r²SCAN predicts that In solute at the (112̄4)[11̄00] symmetrical tilt grain boundary in hcp Ru (Ru substitutional site, 2.6 Å off the boundary plane, 1 solute/0.65 nm²) (remark: this method missed its lab check) has an impurity segregation energy with respect to the substitutional position in bulk Ru (negative = attractive) of 0.13 eV.

PBEsol ΔSCF on r²SCAN+rVV10 geometries gives a W atom (bonded to O and 4 Cl, and to N of the surface) of intact adsorbed WOCl4 on clean TiN(100) surface (at a coverage of 0.86/nm²) (remark: not checked against measurements; less sure for a transition metal in a compound) a ΔBE(W 4f7/2) vs. W bonded to O and 4 Cl in WOCl₄(g) (adsorbate-free surface work function added) of -6.62 eV.

rev-vdW-DF2 gives the band of the Ga-O stretch of OH bonded to Ga and In (one mode per cell) at the reacting site after the step O-SiH2(NHtBu)* + H2O → O-SiH2(OH)* + tBuNH2 (earlier: SiH2(NHtBu)2 binds at O-H and loses NHtBu as tBuNH2) on amorphous InGaZnO4 with 6.9 OH per nm² (1.2 nm² cell) (remark: not checked against measurements; one small patch, and a learned potential made the glass; the product may have lower forms) an infrared intensity per cell for polarization perpendicular to the surface of 2.7 km/mol.

r²SCAN predicts that interstitially incorporated Ti in amorphous Si₄O₅N₂ (net charge +1, mean of per-cell minimum-energy sites) (remark: this method missed its lab check; a learned potential made the glass) has a separation of the titanium atom from its closest neighbor of 1.89 Å.

HSE06 predicts that Pt on B's site in BN [F-43m] has a maximum stable charge state of 2 e.

r²SCAN+rVV10 gives B1-phase ZnO with Na occupying 4.17% and In occupying 4.17% of cation sites (fully relaxed, single Zn₄₄Na₂In₂O₄₈ SQS) a CN_eff(O) of 5.9 and an average length of bonds to O of 2.135 Å.

r²SCAN ΔSCF on HSE06 geometries gives an O atom (bonded to 2 Hf at 2.08 to 2.22 Å and 1 Zr at 2.11 Å; 4.0 Å from the defect's centre; 4.6 Å into the orthorhombic Hf0.5Zr0.5O2 from the interface) at interstitial H (charge -1; 4.2 Å into the orthorhombic Hf0.5Zr0.5O2 from the interface) in a stack of (100)-oriented orthorhombic Hf₀.₅Zr₀.₅O₂ on amorphous SiO₂ (remark: atoms' shifts narrowly missed their lab check; one small model of the interface; the alloy is an ordered stand-in) a change in the same atom's O 1s binding energy on introducing the defect of -0.20 eV.

PBE0-D3(BJ)//ωB97X-D3(BJ) gives the entrance-channel complex of the gas-phase Ga(C₂H₅)₃ + NH₂ → Ga(CH₃CH)(C₂H₅)₂ + NH₃ abstraction (in the doublet electronic state) (remark: not checked against measurements) an enthalpy minus the summed enthalpies of the isolated reactants, all at 298 K of -120.4 kJ mol⁻¹.

HISS gives Ga vacancy near the interface of coherently strained Al₀.₅Ga₀.₅N on GaN(0001) (in GaN, 1.0 Å from interface 1 (GaN (0001), Ga face, against Al₀.₅Ga₀.₅N), 4 N neighbours) (remark: one site in one model; the defect moves or rebonds away from this site; a broken-symmetry spin state; the same calculation in HSE06 missed its lab check) a U_eff (q = +1) of 0.98 eV.

HSE06 ΔSCF on r²SCAN geometries gives an O atom (neighbours In at 2.05 Å (which has 5 O), In at 2.08 Å (5 O), In at 2.12 Å (6 O)) in amorphous In-Ga oxide (In:Ga = 3:1) (defect-free, quenched sample 5) (remark: not checked against measurements; a learned potential made the glass) an O 1s binding energy relative to the average for oxygen in the defect-free film of -0.27 eV.

HSE06 on r²SCAN geometries predicts that an O atom (bonded to 1 In and 2 Ga; 3.71 Å from the defect) at an O vacancy holding two H (charge 0; as two H on metals; the missing O was bonded to 1 In, 2 Ga and 1 Zn; nearest metals Ga at 1.7 Å, Zn at 1.8 Å, In at 2.2 Å, Ga at 3.1 Å and In at 3.7 Å) in a-In–Ga–Zn–O with cation ratio In:Ga:Zn = 2:1:1 (remark: such values missed their lab check; a learned potential made the glass) has a ¹⁷O quadrupolar coupling constant C_Q of -4.63 MHz.

CCSD(T)//ωB97X-D3(BJ) gives the gas-phase protolysis PtH(CH3)2Cp + H2 → PtH2(CH3)Cp + CH4 (remark: the same calculation in ωB97M-V missed its lab check on activation energies; part of the path wasn't followed, so the barrier may be higher; its basis overbinds saddles with such heavy atoms, so the barrier is probably too low) an enthalpy of activation at 298 K (singlet pathway, from separated reactants) of 190.2 kJ mol⁻¹.

HSE06 on r²SCAN geometries gives an interstitial Ta atom in amorphous hydrogenated silicon carbonitride, a-SiCN:H, containing 39 at.% H (charge q = +2, E_F − E_VBM = E_g/2, mean of the per-cell minimum-energy sites) (remark: not checked against measurements; the glass is a bond-switching model; the glass settled further in some cells) an insertion energy relative to an isolated Ta atom of -3.82 eV.

HSE06 predicts that Ir on Al's site in InAl3P4 [P-43m] (an ordered alloy) has a d_min(Ir–P), q = +2 of 2.27 Å, a magnitude of the Ir displacement from its lattice site for defect charge +2 of 0.01 Å, a d_min(Ir–P), q = +1 of 2.29 Å, a magnitude of the Ir displacement from its lattice site for defect charge +1 of 0.03 Å, a d_min(Ir–P), q = 0 of 2.30 Å and a magnitude of the Ir displacement from its lattice site for defect charge 0 of 0.08 Å.

r²SCAN predicts that vacancy-mediated migration of gold in ScAl [Pm3̄m] (substitutional on the Sc site, paired with a Sc vacancy, chemical potentials limited by the elemental phases or spontaneous vacancy formation, competing compounds neglected) (remark: this method missed its lab check; the whole cell distorts, so it may depend on the cell's size; an upper bound; diffusion in real samples may be far faster) has a Q with thermal equilibrium vacancies (Sc-rich limit) of 2.36 eV and a Q with thermal equilibrium vacancies (Al-rich limit) of 1.38 eV.

ωB97X-D3(BJ) predicts that the transition state of the gas-phase protolysis SiH2F2 + H2 → SiH3F + HF (singlet path) has a magnitude of ν_imag of 1035 cm^-1, a length of the additional Si-H bond between the two reactants of 1.77 Å, a Si-H Mayer bond order (extra bond between the reactants) of 0.21 and an overall charge on the first reactant's atoms by Hirshfeld (stockholder) partitioning of -0.11 e.

PBEsol on HSE06 geometries gives Sr on Hf's site next to a vacancy of O in HfZrO4 [Pc] (polar orthorhombic phase, Hf and Zr in alternate (001) planes, charge -1, spin 1/2, on the O site with 2 Hf and 1 Zr at a mean 2.11 Å, about C1 symmetry, nucleus: Zr with 7 O at 2.04 to 2.27 Å, 3.53 Å from the atom with the most spin) a quadrupole interaction constant eQV_zz/h for zirconium-91 of 21.6 MHz and an atomic spin population (Voronoi partitioning) of 0.011 electrons.

PBEsol on HSE06 geometries gives a complex of a fluorine interstitial defect and a germanium atom occupying a gallium lattice site in α-GaN (+1 charge state, S = 1/2, symmetry close to C1) (remark: this charge is never the stable one) a total fluorine spin population of 0.08 electrons, a total gallium spin population of 0.01 electrons, a total germanium spin population of 0.00 electrons and a total nitrogen spin population of 0.91 electrons.

binary-encounter-Bethe (BEB) theory on Hartree-Fock orbitals with an ωB97M-V threshold gives gaseous SbCl3(PMe3) (name: trichloro(trimethylphosphine)antimony) (remark: not checked against measurements) a total electron-impact ionization cross section at 10 eV of 0.265 Å², a total electron-impact ionization cross section at 12 eV of 0.905 Å², a total electron-impact ionization cross section at 15 eV of 3.79 Å², a total electron-impact ionization cross section at 20 eV of 9.57 Å², a total electron-impact ionization cross section at 30 eV of 17.7 Å² and a total electron-impact ionization cross section at 50 eV of 24.1 Å².

optB88-vdW//rev-vdW-DF2 gives CH₃CH(CH₃)NCCH₃* → CH₃C(CH₃)NCCH₃* + H* on the Al-terminated Ni₂Al₃(101̄1) surface (remark: not checked against measurements) a surface reaction energy ΔE, each adsorbate in its own cell of 0.35 eV.

r²SCAN+rVV10 predicts that a C atom (in C6H15InN; bonded to 2 H, N and C) of the adsorbed product of the step O-H* + InMe2(dmp) → O-InMe(dmp)* + CH4 (dmp = 3-dimethylaminopropyl) on (0001)-oriented wurtzite-phase ZnO, surface-hydroxylated to 5.6 bridging OH groups/nm² (at a coverage of 0.92/nm²) (remark: the slab has an unscreened polarization field; the product may have lower forms) has a shortest C–H bond of 1.10 Å, a max. C-H bond distance of 1.11 Å, a C–N bond length of 1.46 Å, a r(C-C) of 1.52 Å and a vertical distance above the highest heavy atom of the adsorbate-free surface of 2.7 Å.

HSE06 gives a platinum atom occupying a zinc lattice site in sphalerite ZnSe a d_min(Pt–Se), q = -2 of 2.38 Å and a magnitude of the Pt displacement from its lattice site for defect charge -2 of 1.18 Å.

r²SCAN gives InSb:Mg (F-43m, N_Mg = 2.3×10²⁰ cm⁻³, 1.56% of In sites) (host at its undoped r2SCAN+rVV10 lattice constants, with regularly spaced neutral dopants) (remark: not checked against measurements) a mean linear eigenstrain of the cell of -0.039 %, a dopant lattice expansion coefficient β = (Δa/a)/N of -1.75 Å3 and a calculated bandgap shift caused solely by the dopants' lattice strain of 0.007 eV.

r²SCAN with half a core hole predicts that an O atom (neighbours Ga at 1.94 Å (which has 4 O), Zn at 2.06 Å (4 O), In at 2.20 Å (5 O), In at 2.40 Å (5 O); 2.63 Å from the defect) at an O vacancy (charge +2; the missing O was bonded to 3 In; nearest metals In at 2.2 Å, In at 2.5 Å, In at 3.1 Å, Ga at 3.5 Å and In at 3.5 Å) in a-In–Ga–Zn–O with cation ratio In:Ga:Zn = 3:1:1 (remark: such values missed their lab check; a learned potential made the glass) has an O K-edge XANES onset shift (same atom, with defect minus without) of -0.51 eV and a centre-of-gravity shift of the O K-edge absorption spectrum with respect to the same atom in the defect-free cell of -0.26 eV.

ωB97X-D3(BJ) gives gaseous Ru((CH3)3CNH)Cl3 a magnitude of the dipole moment of 6.92 D.

r²SCAN+rVV10 on rescaled rev-vdW-DF2 geometries gives substitutional Nb at the Ru site 4.2 Å below the Al/Ru-terminated RuAl(110) surface (remark: the same calculation in rev-vdW-DF2 missed its lab check on pure metals; the slab may have a lower magnetic state) a ΔE_sub (Nb from Nb(s), Ru to Ru(s)) of 0.49 eV.

rev-vdW-DF2//r²SCAN+rVV10 gives the reaction Pt(MeCp)Me3 → Pt(MeCp)Me2* + Me* (dissociative adsorption) on unpassivated Al(111) surface (surface supercell of 1.10 nm²) (remark: r2SCAN+rVV10 missed its lab check on barriers; a barrierless path may exist; a higher saddle may lie on the way; a lower path may exist; other bonds change too) a reverse barrier of 2.06 eV.

HSE06 predicts that a complex of silicon on the carbon site and a fluorine atom occupying a carbon lattice site in 4H-SiC (lowest-energy configuration for each charge state) (remark: not checked against measurements) has a lowest principal elastic dipole moment at charge 0 (positive sign: defect expands the lattice) of 8.7 eV, a second-largest principal component of the elastic dipole tensor for charge state 0 (positive if the defect expands the lattice) of 31.3 eV and a maximum eigenvalue of the elastic dipole tensor P_ij for q = 0 (positive = expansive) of 47.6 eV.

rev-vdW-DF2 gives a 6-atom Re cluster on the bare m-HfO₂(1̄11) surface (putative global minimum, unreacted with the surface) (remark: the same calculation in r2SCAN+rVV10 missed its lab check) a per-atom energy with the bulk metal as zero of 2.65 eV and an E_b = (E_slab + n E_atom − E_cluster/slab)/n of 5.43 eV.

optB88-vdW//rev-vdW-DF2 predicts that SiH₃SiH₂SiH₂ adsorbed on the Si-terminated (101̄2) face of NbSi₂ after preadsorption of 7.8 CH₃ species per nm² (A = 1.53 nm²) (remark: the same calculation in rev-vdW-DF2 missed its lab check on clean surfaces; the surface itself rearranges; an adsorbed state may be short-lived; may include a further rebuilding of the surface) has a formation energy (reference species: SiH₄(g), H₂(g)) of -0.01 eV and a weakening of adsorption relative to the clean surface (positive if weaker) of 1.40 eV.

HSE06 on r²SCAN+rVV10 geometries gives polar orthorhombic ZrO₂ (space group 29) with cation-site Nd at 6.25% and compensating O vacancies on 1.56% of the O sublattice (film orientation (111), biaxial strain 0%, one Zr₃₀Nd₂O₆₃ SQS, switching path: uniform, polar ↔ spacer layer swap) (remark: not checked against measurements) a polarization switching barrier of 32.2 meV per formula unit.

RPBE//rev-vdW-DF2 gives the reaction AlH(CH3)2* → AlH(CH3)* + CH3* on Al/Sc-terminated Al3Sc(111) precovered with 2.5 (MeCp) per nm² (A = 2.03 nm²) (remark: the surface itself rearranges; may include a further rebuilding of the surface; the clean surface's cell may differ in width) a change in transition-state energy from the clean surface, with both energies relative to the gas of 1.04 eV.